Computed values

crystal & system & functional & remark & ⁷¹Ga QCC (C_Q) [MHz] & asymmetry parameter of the nuclear quadrupole interaction \\
\hline
low-density amorphous InGaZnO4 (5.53 g/cm³) & Ga atom (bonded to 4 O; 2.84 Å from the defect) at interstitial H (charge +1; as a hydroxyl; nearest metals In at 2.6 Å, In at 2.6 Å, In at 2.7 Å, Ga at 2.8 Å and Ga at 2.8 Å) & r2SCAN & such values missed their lab check; a learned potential made the glass; includes a lasting rearrangement of the glass & -9.9 & 0.43 \\